Simulation summary

[PET-OMat-S (machine-learned potential)] Pt2AuZn7 (space group P3m1), substitutional Ni impurity at the Pt site (NiPt) (8-fold site), 1 of 6 replaced: substitution energy = 1.26 eV
[MACE-MPA-0+D3(BJ) (machine-learned potential)] Ba2PbSc4O9 (space group R-3m): elastic constant C44 = 49.56 GPa, maximum zone-centre vibrational frequency of the computational cell = 717.3 cm-1, Poisson's ratio from the Hill-averaged bulk and shear moduli = 0.280, vL (polycrystal) = 6.159 km s⁻¹, transverse sound velocity vt of the polycrystalline aggregate = 3.405 km s⁻¹, Debye temperature from elastic constants = 464.5 K